At the r²SCAN level, mullite-type PbAlO(BO₃) (at T = 600 K) shows a cubic anharmonic force as a percentage of the harmonic force at classical thermal displacements of 17, a percentage share of four-phonon interactions in the scattering of heat-conducting phonons of 9 and a 100 × κ_C/(κ_P + κ_C) of 24. According to r2SCAN+rVV10, BaSrS2 (R-3m) (at 300 K) has a phonon frequency below which 50% of the heat is carried of 49 cm⁻¹ and a phonon frequency below which 90% of the heat is carried of 123 cm⁻¹.